Computed values

* VNbN2 (space group P-6m2), +1% biaxial strain in the (11-20) plane: PBE V/N 9.9 A^3/atom
* ordered In0.5Ga0.25Al0.25P (space group R3m), +2.4% uniaxial strain along [11-20], other dimensions held: PET-MAD-S 1.6+D3(BJ) (machine-learned potential) strain-induced change in total energy 5.141 meV/atom, uniaxial normal stress (compression negative) 2.959 GPa
* zinc-blende GaSb (space group F-43m), at 4 GPa: PBE+D3(BJ) theoretical min. direct gap 0.455 eV [lab value: GaSb (ZnS type, F-43m) at ambient pressure: band gap = 0.7 eV (298 K)]
* MnS (space group P63/mmc), -2.4% uniaxial strain along [11-20]: SCAN maximum site-projected spin moment 4.198 Bohr magnetons [lab value: unstrained MnS (α, Fm-3m): ordered moment = 5 μB (for Mn, low temperature, neutron diffraction)]